DFT-PBEsol run on KCNSe in Pbcm, no. 57 finished: mean electron effective mass = 0.81 electron masses
DFT-PBE run on Li2TaSbO6 in P4/m, no. 83 finished: mean electron effective mass = 0.35 electron masses